At the r2SCAN shifted to the HSE06 gap level, NaBaClF2 [P4mm] shows a direct optical absorption onset E_onset at 1 μm⁻¹ of 7.04 eV, a theoretical energy difference ΔE (absorption onset minus band gap) of 0.02 eV, a direct optical absorption onset E_onset at 10 μm⁻¹ of 7.75 eV, a direct optical absorption coefficient α at λ = 589 nm of 0.00 per μm and a theoretical maximum power conversion efficiency of a 0.5 μm thick solar cell from direct absorption of 0.0 %.
At the r2SCAN shifted to the HSE06 gap level, AmCmV2O8 [I-4m2] shows a direct optical absorption onset E_onset at 1 μm⁻¹ of 3.13 eV, a theoretical energy difference ΔE (absorption onset minus band gap) of 0.00 eV, a direct optical absorption onset E_onset at 10 μm⁻¹ of 4.58 eV, a direct optical absorption coefficient α at λ = 589 nm of 0.00 per μm and a theoretical maximum power conversion efficiency of a 0.5 μm thick solar cell from direct absorption of 1.3 %.
At the r2SCAN+rVV10 shifted to the HSE06 gap level, C18H18ClN3O4 [P1] shows a direct optical absorption onset E_onset at 1 μm⁻¹ of 4.06 eV, a theoretical energy difference ΔE (absorption onset minus band gap) of 0.04 eV, a direct optical absorption onset E_onset at 10 μm⁻¹ of 4.07 eV, a direct optical absorption coefficient α at λ = 589 nm of 0.00 per μm and a theoretical maximum power conversion efficiency of a 0.5 μm thick solar cell from direct absorption of 0.0 %.
According to r2SCAN+rVV10 shifted to the HSE06 gap, rubidium silver zinc chloride (RbAgZn2Cl6) [C2/c] has a direct optical absorption onset E_onset at 1 μm⁻¹ of 5.26 eV, a theoretical energy difference ΔE (absorption onset minus band gap) of 0.72 eV, a direct optical absorption onset E_onset at 10 μm⁻¹ of 5.98 eV, a direct optical absorption coefficient α at λ = 589 nm of 0.00 per μm and a theoretical maximum power conversion efficiency of a 0.5 μm thick solar cell from direct absorption of 0.0 %.
According to r2SCAN+U shifted to the HSE06 gap, Li2Fe2SiO6 [C222] has a direct optical absorption onset E_onset at 1 μm⁻¹ of 4.55 eV, a theoretical energy difference ΔE (absorption onset minus band gap) of 0.08 eV, a direct optical absorption onset E_onset at 10 μm⁻¹ of 4.66 eV, a direct optical absorption coefficient α at λ = 589 nm of 0.00 per μm and a theoretical maximum power conversion efficiency of a 0.5 μm thick solar cell from direct absorption of 0.0 %.
At the r2SCAN+U shifted to the HSE06 gap level, potassium iron molybdenum oxide (KFeMo2O8) [P-3m1] shows a direct optical absorption onset E_onset at 1 μm⁻¹ of 4.03 eV, a theoretical energy difference ΔE (absorption onset minus band gap) of 0.15 eV, a direct optical absorption onset E_onset at 10 μm⁻¹ of 4.28 eV, a direct optical absorption coefficient α at λ = 589 nm of 0.00 per μm and a theoretical maximum power conversion efficiency of a 0.5 μm thick solar cell from direct absorption of 0.0 %.
According to r2SCAN shifted to the HSE06 gap, HfO2 [Pbcn] has a direct optical absorption onset E_onset at 1 μm⁻¹ of 6.70 eV, a theoretical energy difference ΔE (absorption onset minus band gap) of 0.28 eV, a direct optical absorption onset E_onset at 10 μm⁻¹ of 7.04 eV, a direct optical absorption coefficient α at λ = 589 nm of 0.00 per μm and a theoretical maximum power conversion efficiency of a 0.5 μm thick solar cell from direct absorption of 0.0 %.
At the r2SCAN+rVV10 shifted to the HSE06 gap level, Tl2HCl3 [P-1] shows a direct optical absorption onset E_onset at 1 μm⁻¹ of 4.34 eV, a theoretical energy difference ΔE (absorption onset minus band gap) of 0.08 eV, a direct optical absorption onset E_onset at 10 μm⁻¹ of 4.80 eV, a direct optical absorption coefficient α at λ = 589 nm of 0.00 per μm and a theoretical maximum power conversion efficiency of a 0.5 μm thick solar cell from direct absorption of 0.0 %.
According to r2SCAN shifted to the HSE06 gap, Li8N2Po [I41md] has a direct optical absorption onset E_onset at 1 μm⁻¹ of 2.79 eV, a theoretical energy difference ΔE (absorption onset minus band gap) of 0.04 eV, a direct optical absorption onset E_onset at 10 μm⁻¹ of 3.47 eV, a direct optical absorption coefficient α at λ = 589 nm of 0.00 per μm and a theoretical maximum power conversion efficiency of a 0.5 μm thick solar cell from direct absorption of 7.0 %.
According to r2SCAN+rVV10 shifted to the HSE06 gap, lanthanum indium sulfide (La3InS6) [Cmc21] has a direct optical absorption onset E_onset at 1 μm⁻¹ of 3.39 eV, a theoretical energy difference ΔE (absorption onset minus band gap) of 0.13 eV, a direct optical absorption onset E_onset at 10 μm⁻¹ of 3.76 eV, a direct optical absorption coefficient α at λ = 589 nm of 0.00 per μm and a theoretical maximum power conversion efficiency of a 0.5 μm thick solar cell from direct absorption of 1.8 %.
According to r2SCAN shifted to the HSE06 gap, lanthanum tantalum oxide (LaTa3O9) [C2/m] has a direct optical absorption onset E_onset at 1 μm⁻¹ of 4.37 eV, a theoretical energy difference ΔE (absorption onset minus band gap) of 0.55 eV, a direct optical absorption onset E_onset at 10 μm⁻¹ of 4.96 eV, a direct optical absorption coefficient α at λ = 589 nm of 0.00 per μm and a theoretical maximum power conversion efficiency of a 0.5 μm thick solar cell from direct absorption of 0.0 %.
At the r2SCAN shifted to the HSE06 gap level, CaTcO4Br [C2/m] shows a direct optical absorption onset E_onset at 1 μm⁻¹ of 2.83 eV, a theoretical energy difference ΔE (absorption onset minus band gap) of 0.13 eV, a direct optical absorption onset E_onset at 10 μm⁻¹ of 3.07 eV, a direct optical absorption coefficient α at λ = 589 nm of 0.00 per μm and a theoretical maximum power conversion efficiency of a 0.5 μm thick solar cell from direct absorption of 6.2 %.